{"compound": "Y3In3ZrTe8", "space_group": "R-3m", "method": "DFT-PBEsol", "bulk modulus B0 [GPa]": 28}
{"compound": "Pt3In2Sb", "space_group": "Cmcm", "method": "PET-MAD-S 1.6 (machine-learned potential)", "bulk modulus B0 [GPa]": 124}
{"compound": "ZnCdHgO3", "space_group": "C2/m", "method": "DFT-r2SCAN", "bulk modulus B0 [GPa]": 95}
{"compound": "Hf5Co4Zn", "space_group": "P4/mmm", "method": "DFT-PBEsol", "bulk modulus B0 [GPa]": 154}
{"compound": "Cs4CuNi3As4", "space_group": "P1", "method": "PET-OMat-S (machine-learned potential)", "bulk modulus B0 [GPa]": 21}
{"compound": "Y8FeSb3Te2Se2", "space_group": "C2/m", "method": "SevenNet-l3i5 (machine-learned potential)", "bulk modulus B0 [GPa]": 54}
{"compound": "Ca2Ta2NiPd11", "space_group": "I4/mmm", "method": "MACE-MPA-0 (machine-learned potential)", "bulk modulus B0 [GPa]": 145}
{"compound": "LuScCl4Br2", "space_group": "C2", "method": "rev-vdW-DF2", "bulk modulus B0 [GPa]": 16}
{"compound": "NbCo2Ni", "space_group": "R-3m", "method": "DFT-PBEsol", "bulk modulus B0 [GPa]": 245}
{"compound": "ordered CsCl0.75Br0.25", "space_group": "I4/mmm", "method": "DFT-PBEsol", "bulk modulus B0 [GPa]": 14}
{"compound": "Sr2Cu2BiSb", "space_group": "C2/m", "method": "PET-OMat-S (machine-learned potential)", "bulk modulus B0 [GPa]": 44}
{"compound": "MgGa2", "space_group": "I4/mmm", "method": "PET-OMat-S (machine-learned potential)", "bulk modulus B0 [GPa]": 41}